Calculated properties

## bare Si(001)-(2×1) surface, biaxial strain −3.0%, reaction SiHCl3(g) → SiHCl2* + Cl* (dissociative adsorption; the two halves go to the two atoms of one dimer) at whichever two nearby dimer atoms give the lowest path (bare Si and bare Si), A = 2.22 nm² per surface cell
transition-state theory on r2SCAN+rVV10 results
remark: this method missed its lab check on barriers
log10 of the surface reaction rate constant in s⁻¹, starting from the adsorbed state, at 800 °C: 10.9
log10 of the surface reaction rate constant in s⁻¹, starting from the adsorbed state, at 1000 °C: 11.0

## hydroxylated α-cristobalite SiO2(101) with 4.9 single silanols per nm², reaction O-WF5* + ZnEt2 → O-WEtF4* + ZnEtF (ligand swap with a co-reactant; following O-H* + WF6 → O-WF5* + HF; the grafted W is bonded to one O of the surface), A = 1.63 nm² per surface cell
transition-state theory on HSE06-D3(BJ)//r2SCAN+rVV10 with a ωB97M-V cluster correction results
remark: not checked against measurements; a higher saddle may lie on the way; the products lie above the transition state
log10 of the surface reaction rate constant in s⁻¹, starting from the adsorbed state, at 100 °C: 2.8
log10 of the surface reaction rate constant in s⁻¹, starting from the adsorbed state, at 200 °C: 4.6
log10 of the surface reaction rate constant in s⁻¹, starting from the adsorbed state, at 300 °C: 5.8
log10 of the surface reaction rate constant in s⁻¹, starting from the adsorbed state, at 400 °C: 6.7

## Si(111) surface with all other surface sites capped by H, reaction Cl* + H* → HCl(g) (recombinative desorption) at two neighbouring top atoms (Si-Cl and Ge-H), A = 1.15 nm² per surface cell
transition-state theory on RPBE//r2SCAN+rVV10 results
remark: r2SCAN+rVV10 missed its lab check on barriers; a state with two lone dangling bonds may have a lower, spin-polarized form; the products lie above the transition state; the saddle may be that of another motion
base-10 logarithm of the barrier-crossing rate constant in s⁻¹ at 400 °C: -3.7
base-10 logarithm of the barrier-crossing rate constant in s⁻¹ at 600 °C: 0.5
base-10 logarithm of the barrier-crossing rate constant in s⁻¹ at 800 °C: 3.1
base-10 logarithm of the barrier-crossing rate constant in s⁻¹ at 1000 °C: 4.9

## slab of Ge(111) whose top-layer atoms are each capped with one H, etch step (*Ge)3Ge(OH) + HF(g) → (*Ge)2GeF(OH) + *GeH (HF breaking the Ge-Ge back bond), simulation cell of 1.25 nm²
transition-state theory on HSE06-D3(BJ)//r2SCAN+rVV10 results
remark: r2SCAN+rVV10 missed its lab check on barriers
log10 k (k in s⁻¹, reaction from the adsorbed state, 25 °C): -24.5
log10 k (k in s⁻¹, reaction from the adsorbed state, 250 °C): -8.6
log10 k (k in s⁻¹, reaction from the adsorbed state, 600 °C): 0.0